Within anisotropic Eliashberg theory in PBEsol, Nb2Cr2C3 in C2/m is found to have a Tc obtained by solving the anisotropic Eliashberg equations of 1.0 K.